DFT results

At the r2SCAN+rVV10 level, a freestanding ZrO2 membrane with (101) faces and 5 cation layers, derived from the tetragonal P42/nmc polymorph (Miller indices referred to a 3.6 × 3.6 × 5.2 Å cell, NH substituted for O, 4 per 45 Å² surface cell on each side) (remark: not checked against measurements) shows a surface formation energy (mean of both faces, relative to the crystal and free NH3 and H2O at 0 K) of 3.08 J/m2, an E − E_ref (ref.: bulk monoclinic P21/c with isolated NH3 and H2O at 0 K) of 935.3 meV per cation, a parent bulk phase energy with the monoclinic (P21/c) bulk set to zero of 60.9 meV per cation and an energy of reaction of the bare film with NH3 to release H2O, per O replaced by NH (exothermic if negative) of 1.149 eV.

At the PBEsol on r2SCAN+rVV10 geometries level, an unsupported (001) nanosheet comprising 6 cationic layers of antipolar Pbca-HfO2 (Miller indices referred to a 10.0 × 5.2 × 5.0 Å cell, NH substituted for O, 2 per 52 Å² surface cell on each side) (remark: not checked against measurements) shows a surface formation energy (mean of both faces, relative to the crystal and free NH3 and H2O at 0 K) of 2.11 J/m2, an E − E_ref (ref.: bulk monoclinic P21/c with isolated NH3 and H2O at 0 K) of 612.7 meV per cation, a parent bulk phase energy with the monoclinic (P21/c) bulk set to zero of 42.3 meV per cation and an energy of reaction of the bare film with NH3 to release H2O, per O replaced by NH (exothermic if negative) of 0.549 eV.

According to one-shot HSE06 on r2SCAN+rVV10 orbitals and geometries, an unsupported (001) nanosheet comprising 6 cationic layers of antipolar Pbca-Hf0.5Zr0.5O2 (indexed on a 10.0 × 5.2 × 5.1 Å cell, Hf and Zr in alternate planes, in-plane lattice relaxed, with areas as cut, bare) (remark: not checked against measurements) has a surface formation energy (mean of both faces) of 1.75 J/m2, an energy with respect to the bulk monoclinic (P21/c) phase of 531.9 meV per cation and a parent bulk phase energy with the monoclinic (P21/c) bulk set to zero of 55.1 meV per cation.